DFT results

transition-state theory on rev-vdW-DF2//r2SCAN+rVV10 (no better than guessing on published processes) predicts that the initial uptake of RuO4 after the inhibitor CF3COOH (100 Pa; a full layer wherever it stays) on bare Ru(0001) versus methylated amorphous SiO$_{2}$ (SiOCH model) with 2.8 Si-CH$_{3}$ per nm² and 1.4 OH per nm² (precursor supplied at 10 Pa) (remark: this method missed its lab check on sticking probabilities; first steps on ideal surfaces, not a film's selectivity; one patch of a glass that a learned potential made; the slab may have a lower form; this approach missed its lab check on selectivity) has an orders of magnitude by which uptake on Ru(0001) is faster than on SiOCH at 150 °C of -26.4.